Relaxed structures from a DFT study of these cases:
- bulk polar (Pca21) Hf0.5Zr0.5O2; ordered alloy, stress-free
- bulk rock-salt TiN; stress-free
- a shorted capacitor of polar (Pca21) Hf0.5Zr0.5O2 (001) between Ti-ended TiN(111) electrodes; 8 cation planes thick, ordered alloy, rock-salt TiN strained to fit the film, abrupt single-domain model

They can include metastable forms, forms that only their symmetry keeps from distorting, and reference structures, such as a clean host or a free molecule. Many lattices were held, and may come from another functional. Learned potentials proposed many of the starting structures, and made any amorphous part.

A periodic stack of film and electrode (21 Hf, 30 N, 96 O, 40 Ti and 27 Zr atoms), relaxed in r2SCAN+rVV10 with its third lattice vector free:
214
Lattice="5.2453 0 0 0.0046 15.1053 0 -1.4089 -6.5732 29.9736" pbc="T T T"
Hf 5.209 9.858 -0.002
Zr 2.6 12.528 0.039
O 0.827 1.452 0.714
O 3.487 5.895 0.684
O 0.856 6.522 0.733
O 3.452 0.799 0.811
O 3.507 10.933 0.799
O 0.866 11.482 0.775
O 4.099 3.451 1.041
O 1.463 3.882 1.056
O 4.122 8.508 1.112
O 1.473 13.908 1.109
O 1.485 8.896 1.214
O 4.147 13.565 1.188
Hf 0.203 2.484 2.401
Zr 2.831 4.86 2.393
Zr 2.837 -0.188 2.487
Hf 0.239 7.53 2.462
Zr 2.846 9.885 2.495
Hf 0.225 12.554 2.464
O 1.932 1.492 3.196
O 4.589 5.863 3.192
O 1.962 6.523 3.201
O 1.983 11.574 3.22
O 4.58 0.85 3.256
O 4.617 10.892 3.255
O 3.874 3.493 3.65
O 1.235 3.851 3.658
O 3.906 8.508 3.706
O 1.261 8.886 3.744
O 3.901 13.548 3.733
O 1.245 13.92 3.713
Hf -0.114 4.83 4.948
Hf -0.116 -0.199 4.995
Zr 2.511 2.482 4.957
Zr 2.514 7.509 4.996
Hf -0.105 9.864 5.009
Zr 2.52 12.553 5.01
O 3.378 0.786 5.716
O 0.765 1.469 5.74
O 3.388 5.813 5.697
O 0.752 6.502 5.726
O 3.385 10.849 5.723
O 0.764 11.538 5.759
O 4.1 3.461 6.221
O 1.454 3.848 6.22
O 1.449 -1.187 6.261
O 4.093 8.493 6.257
O 1.453 8.875 6.268
O 4.099 13.536 6.269
Zr 2.842 -0.19 7.526
Hf 0.22 2.493 7.498
Zr 2.839 4.836 7.501
Hf 0.221 7.52 7.516
Zr 2.839 9.874 7.53
Hf 0.228 12.565 7.53
O 1.967 1.505 8.24
O 1.974 6.539 8.225
O 4.602 0.814 8.263
O 4.596 5.841 8.251
O 4.604 10.882 8.27
O 1.977 11.576 8.252
O 3.907 -1.56 8.799
O 1.265 -1.177 8.799
O 3.899 3.47 8.772
O 1.256 3.858 8.769
O 3.904 8.507 8.787
O 1.258 8.887 8.796
Zr 2.509 2.479 10.044
Hf -0.12 4.821 10.035
Zr 2.506 7.516 10.048
Hf -0.11 -0.209 10.053
Hf -0.113 9.864 10.051
Zr 2.523 12.558 10.064
O 3.384 0.78 10.77
O 0.753 1.469 10.8
O 3.371 5.81 10.754
O 0.741 6.506 10.785
O 3.386 10.854 10.778
O 0.762 11.54 10.805
O 4.102 -1.568 11.336
O 1.456 -1.191 11.333
O 4.088 3.462 11.319
O 1.438 3.845 11.298
O 4.083 8.499 11.312
O 1.445 8.88 11.326
Hf 0.242 -2.55 12.589
Zr 2.859 -0.185 12.59
Hf 0.231 2.491 12.585
Zr 2.828 4.828 12.563
Hf 0.212 7.538 12.567
Zr 2.847 9.879 12.592
O 1.984 1.523 13.294
O 4.555 5.87 13.337
O 1.931 6.523 13.314
O 4.612 10.871 13.339
O 1.976 11.57 13.345
O 4.595 0.824 13.38
O 1.285 3.894 13.834
O 3.929 8.481 13.847
O 3.953 -1.592 13.872
O 1.306 -1.147 13.871
O 3.932 3.464 13.858
O 1.282 8.91 13.863
Zr 2.467 2.542 15.14
Hf -0.217 4.842 15.117
Zr 2.402 7.511 15.134
Hf -0.172 9.804 15.132
Zr 2.463 -2.472 15.169
Hf -0.163 -0.284 15.157
O 1.16 1.117 15.929
O 1.174 11.185 16.048
O 3.783 11.209 15.965
O 3.831 1.155 16.071
O 1.075 6.145 16.068
O 3.706 6.191 16.051
O 1.073 3.651 16.267
O 3.709 8.71 16.295
O 1.136 -1.396 16.413
O 3.771 -1.348 16.413
O 3.789 3.718 16.4
O 1.132 8.647 16.4
Zr -0.096 -2.91 17.456
Zr 2.528 0.181 17.456
Zr -0.083 2.325 17.465
Zr 2.338 4.892 17.503
Zr -0.303 7.417 17.499
Zr 2.507 10.029 17.485
O 3.547 -3.505 18.746
O 0.929 0.768 18.748
O 3.866 5.644 18.759
O 1.235 6.746 18.777
O 0.971 -2.019 18.98
O 3.598 -0.709 18.98
Ti 1.945 2.436 19.88
Ti -0.68 9.949 19.907
Ti 1.903 -3.616 20.04
Ti -0.714 0.891 20.039
Ti -0.64 3.96 20.045
Ti 1.984 8.425 20.05
Ti -0.784 -2.079 20.171
Ti 1.842 -0.65 20.169
Ti 2.052 5.475 20.157
Ti -0.561 6.916 20.157
N 0.166 -3.64 21.172
N 2.792 0.919 21.171
N 0.226 2.42 21.156
N 2.872 3.91 21.162
N 0.272 5.4 21.206
N 2.899 6.982 21.21
N 0.241 8.477 21.168
N 2.845 9.969 21.168
N 2.754 -2.127 21.275
N 0.131 -0.597 21.276
Ti 3.693 2.42 22.342
Ti 1.132 3.901 22.341
Ti 3.674 -3.645 22.387
Ti 1.066 -2.129 22.442
Ti 3.682 -0.593 22.445
Ti 1.055 0.934 22.387
Ti 3.767 5.433 22.412
Ti 1.135 6.955 22.405
Ti 3.745 8.484 22.356
Ti 1.064 9.966 22.355
N -0.673 -5.12 23.611
N 1.937 -3.628 23.637
N -0.693 -2.12 23.646
N 1.93 -0.593 23.648
N -0.685 0.912 23.64
N 1.963 2.401 23.608
N -0.637 3.905 23.6
N 1.987 5.424 23.602
N -0.646 6.964 23.612
N 1.969 8.479 23.606
Ti 2.833 -5.131 24.85
Ti 0.222 2.41 24.843
Ti 2.83 3.915 24.838
Ti 0.228 5.448 24.836
Ti 2.831 6.961 24.836
Ti 0.211 8.466 24.846
Ti 0.192 -3.625 24.882
Ti 2.806 -2.114 24.903
Ti 0.2 -0.596 24.898
Ti 2.828 0.908 24.899
N 1.116 3.931 26.008
N 3.749 5.43 25.984
N 1.074 6.949 26.011
N 1.06 -5.128 26.059
N 3.719 -3.611 26.08
N 1.092 -2.128 26.13
N 3.679 -0.592 26.094
N 1.074 0.909 26.077
N 3.703 2.41 26.072
N 3.674 8.478 26.052
Ti -0.616 3.924 27.094
Ti 2.013 5.441 27.076
Ti -0.674 6.966 27.113
Ti -0.73 -5.118 27.195
Ti 1.995 -3.67 27.179
Ti -0.65 -2.08 27.164
Ti 1.953 -0.601 27.213
Ti -0.649 0.907 27.235
Ti 1.907 2.43 27.216
Ti 1.867 8.454 27.167
O 2.91 4.016 28.284
O 0.287 5.466 28.266
O 2.817 -5.272 28.441
O 0.043 8.399 28.446
O 0.044 2.5 28.55
O 2.708 6.973 28.503
Zr 1.149 -4.143 29.902
Hf 3.768 -1.651 29.931
Zr 1.123 0.93 29.904
Hf 3.687 8.423 29.874

A periodic stack of film and electrode (21 Hf, 30 N, 96 O, 40 Ti and 27 Zr atoms), relaxed in r2SCAN+rVV10 with its third lattice vector free:
214
Lattice="5.2453 0 0 0.0046 15.1053 0 -1.668 -6.9292 29.9547" pbc="T T T"
Zr 5.234 4.997 0.018
O 3.457 0.945 0.697
O 0.842 1.59 0.699
O 3.479 6.026 0.75
O 0.797 11.614 0.713
O 0.865 6.569 0.836
O 3.391 10.936 0.816
O 4.084 13.582 1.043
O 4.139 3.607 1.092
O 1.438 9.002 1.126
O 1.465 14.02 1.051
O 1.514 3.946 1.188
O 4.101 8.607 1.22
Zr 2.824 -0.085 2.387
Hf 0.225 2.601 2.44
Hf 0.198 12.661 2.412
Zr 2.841 4.989 2.462
Hf 0.209 7.657 2.5
Zr 2.83 9.978 2.513
O 4.578 0.94 3.191
O 1.948 1.588 3.183
O 4.605 5.976 3.243
O 1.972 6.653 3.246
O 1.926 11.672 3.203
O 4.575 11.024 3.26
O 3.891 3.594 3.681
O 1.246 3.959 3.714
O 1.246 9.007 3.738
O 3.877 13.669 3.656
O 1.232 14.032 3.66
O 3.903 8.622 3.764
Hf -0.121 -0.09 4.948
Zr 2.513 2.583 4.969
Hf -0.106 4.937 4.991
Zr 2.517 7.623 5.031
Hf -0.117 9.99 5.015
Zr 2.509 12.664 4.96
O 3.383 0.89 5.695
O 0.751 1.575 5.72
O 3.39 5.928 5.726
O 3.377 10.972 5.723
O 0.758 6.61 5.77
O 0.767 11.653 5.755
O 1.449 -1.075 6.224
O 4.096 3.568 6.236
O 1.455 3.947 6.243
O 4.102 13.644 6.23
O 4.096 8.621 6.288
O 1.451 8.996 6.278
Zr 2.837 -0.09 7.501
Hf 0.217 2.593 7.507
Zr 2.832 4.941 7.518
Hf 0.226 7.647 7.535
Zr 2.841 10.006 7.537
Hf 0.227 12.685 7.513
O 1.973 1.611 8.218
O 4.582 0.923 8.263
O 4.589 5.975 8.271
O 1.966 6.645 8.27
O 4.607 11.002 8.272
O 1.975 11.699 8.25
O 3.9 -1.448 8.788
O 1.257 -1.056 8.783
O 3.898 3.588 8.762
O 1.254 3.964 8.768
O 3.908 8.635 8.812
O 1.267 9.007 8.814
Zr 2.52 2.563 10.043
Hf -0.1 4.952 10.021
Hf -0.138 -0.097 10.056
Zr 2.527 7.641 10.062
Hf -0.108 9.982 10.058
Zr 2.511 12.688 10.066
O 0.723 1.602 10.738
O 3.398 0.915 10.834
O 3.412 5.963 10.784
O 0.786 6.607 10.849
O 3.399 10.98 10.797
O 0.771 11.653 10.785
O 1.426 -1.067 11.321
O 4.09 3.606 11.256
O 1.451 3.964 11.293
O 4.068 -1.45 11.352
O 4.121 8.618 11.354
O 1.476 8.997 11.353
Hf 0.198 2.629 12.522
Zr 2.842 4.957 12.549
Hf 0.223 -2.446 12.566
Hf 0.274 7.657 12.603
Zr 2.887 9.992 12.606
Zr 2.808 -0.124 12.689
O 1.898 1.63 13.155
O 1.988 11.679 13.331
O -0.644 6.004 13.38
O 1.972 6.616 13.415
O -0.601 10.95 13.361
O 4.479 1.07 13.525
O 3.94 3.618 13.734
O 1.176 -1.062 13.822
O 1.315 3.934 13.823
O 3.973 -1.576 13.87
O 3.995 8.588 13.903
O 1.37 9.017 13.908
Zr 2.593 2.393 14.957
Hf -0.048 4.908 15.044
Zr 2.44 -2.312 15.102
Hf -0.096 9.939 15.139
Hf -0.413 -0.109 15.172
Zr 2.55 7.649 15.186
O 0.992 1.286 15.971
O 3.841 11.309 16.031
O 3.919 3.776 16.135
O 1.258 6.21 16.089
O 3.898 6.29 16.127
O 1.194 11.321 16.075
O 0.989 -1.312 16.305
O 1.316 3.681 16.344
O 1.241 8.787 16.44
O 3.911 8.797 16.419
O 3.757 1.313 16.462
O 3.722 -1.334 16.581
Zr 2.243 0.08 17.235
Hf -0.115 -2.744 17.418
Hf -0.103 2.67 17.424
Zr 2.594 5.007 17.443
Hf -0.011 7.377 17.391
Zr 2.596 10.111 17.535
O 3.462 -3.073 18.688
O 0.896 1.36 18.692
O 3.434 3.051 18.668
O 0.823 10.782 18.671
O 0.793 -1.48 18.832
O 3.371 0.036 18.941
Ti -0.956 4.584 19.936
Ti -0.934 -4.527 19.999
Ti 1.747 3.087 19.982
Ti 1.64 6.134 19.988
Ti 1.697 -2.99 20.062
Ti -0.978 -1.468 20.101
Ti 1.617 0.034 20.138
Ti -1.005 1.562 20.072
Ti -1.009 7.593 20.064
Ti 1.591 9.162 20.052
N -0.075 3.077 21.118
N 2.534 4.601 21.134
N -0.099 6.1 21.105
N 2.49 7.626 21.111
N 2.535 -4.497 21.181
N -0.082 -2.988 21.158
N 2.526 -1.467 21.2
N -0.121 0.049 21.197
N 2.521 1.574 21.175
N -0.128 9.1 21.164
Ti 0.782 1.58 22.346
Ti 3.39 3.1 22.346
Ti 0.75 4.596 22.307
Ti 3.399 6.093 22.312
Ti 0.782 7.594 22.334
Ti 3.392 9.1 22.34
Ti 0.745 -4.489 22.374
Ti 3.4 -2.979 22.359
Ti 0.789 -1.469 22.365
Ti 3.419 0.059 22.363
N -0.978 -4.503 23.594
N 1.651 -2.99 23.594
N -0.967 -1.469 23.583
N 1.656 0.074 23.586
N -0.971 1.594 23.583
N 1.646 3.097 23.578
N -0.966 4.597 23.569
N 1.652 6.093 23.574
N -0.973 7.599 23.585
N 1.642 9.103 23.591
Ti 2.556 -4.506 24.814
Ti -0.1 -2.99 24.814
Ti 2.512 -1.457 24.809
Ti -0.094 0.065 24.808
Ti 2.515 1.591 24.83
Ti -0.092 3.077 24.838
Ti 2.536 4.6 24.798
Ti -0.099 6.094 24.827
Ti 2.514 7.608 24.843
Ti -0.098 9.108 24.845
N 3.382 -6.003 26.023
N 0.759 -4.489 26.037
N 3.391 -2.992 25.997
N 0.806 -1.435 25.959
N 3.424 0.052 25.971
N 0.752 1.576 26.028
N 3.383 3.091 26.035
N 0.773 4.597 26.018
N 3.422 6.108 26.025
N 0.804 7.591 26.059
Ti -0.917 -1.473 27.04
Ti 1.628 -2.959 27.096
Ti 1.697 0.081 27.068
Ti 1.7 6.048 27.132
Ti -0.928 7.624 27.103
Ti 1.667 -5.967 27.166
Ti -1.083 -4.501 27.209
Ti -1.014 1.546 27.152
Ti 1.623 3.112 27.166
Ti -1.031 4.617 27.163
O 2.602 -1.458 28.23
O -0.04 -0.025 28.265
O 2.415 -4.379 28.409
O 2.553 4.548 28.428
O -0.223 -2.945 28.47
O 2.399 1.541 28.482
Zr 0.844 -4.379 29.85
Zr 0.879 0.734 29.948
Zr 3.406 3.123 29.866
Zr 0.858 5.604 29.862
Zr 3.514 8.119 29.907
